HSE06 hybrid DFT run on Tl2SeCl4Br2 (space group No. 139), biaxially strained by +3% in the (001) plane finished: strain along the (001) plane normal = -2.736 %
r2SCAN meta-GGA run on CoPtNi2Si4 (space group I4mm), -1.2% biaxial strain in the (001) plane finished: strain along the (001) plane normal = 1.236 %
r2SCAN meta-GGA run on Mn6SiGeC2 (space group No. 121), biaxially strained by +2% in the (001) plane finished: strain along the (001) plane normal = -0.760 %
DFT (PBEsol) run on CuAu-ordered Ga2PAs (space group No. 115), biaxially strained by +1% in the (001) plane finished: strain along the (001) plane normal = -0.896 %
DFT (PBEsol) run on scheelite-type samarium orthoarsenate, biaxially strained by +0.8% in the (001) plane finished: strain along the (001) plane normal = -0.720 %
DFT (PBEsol) run on Fe4CoGa5 (space group No. 123), biaxially strained by +1% in the (001) plane finished: strain along the (001) plane normal = -1.129 %
r2SCAN meta-GGA run on GeSiO4 (space group No. 113), biaxially strained by +1.6% in the (001) plane finished: strain along the (001) plane normal = -0.840 %
r2SCAN meta-GGA run on CaAg6Ge2 (space group No. 123), biaxially strained by +1% in the (001) plane finished: strain along the (001) plane normal = -1.139 %
HSE06 hybrid DFT run on chalcopyrite CuBSe2 (space group I-42d), -1.5% biaxial strain in the (001) plane finished: strain along the (001) plane normal = 1.557 %
r2SCAN meta-GGA run on Zr2Ta3NbN2 (space group No. 99), biaxially strained by +0.8% in the (001) plane finished: strain along the (001) plane normal = -0.699 %
DFT (PBEsol) run on Sc3CoAg2 (space group No. 123), biaxially strained by +2.25% in the (001) plane finished: strain along the (001) plane normal = -2.840 %
DFT (PBEsol) run on GdCoPb5 (space group No. 123), biaxially strained by +1% in the (001) plane finished: strain along the (001) plane normal = -0.921 %